1. monoclinic NbSe3(10-1)/orthorhombic Ba2ZnBi2(110) interface: r2SCAN+rVV10 (remark: this method failed a lab check: work of separation) ideal work of separation 0.668 J/m²
2. cubic BaSnO3(110) with a tetragonal MgH2(110) overlayer, lattice match 2: r2SCAN+rVV10 with HSE06 band edges valence band offset of MgH2 with respect to BaSnO3 0.429 eV, conduction band offset of MgH2 with respect to BaSnO3 2.72 eV
3. tetragonal Sn(101) contact to cubic BAs(110), lattice match 3: r2SCAN+rVV10 with HSE06 band edges (remark: this method failed a lab check: a barrier's change between two metals on one substrate) n-type barrier height 1.56 eV, p-type barrier height 0.199 eV
4. Im-3m Ta(110) on R-3m CuGaO2(01-12): r2SCAN+rVV10 minimum interfacial distance 2.04 Å, dipole-induced potential shift at the interface 0.551 eV